Calculated properties

Calculations on Hg4Se3Te in R-3m, no. 166 with HSE06 (remark: doubtful) yield a density of states within about 0.2 eV of the Fermi level of 0.386 states/eV per atom.
With r2SCAN, we obtain for FrCs2I3F6 in C2/m a mean distance from the F site to its first shell of neighbours of 2.093 Å.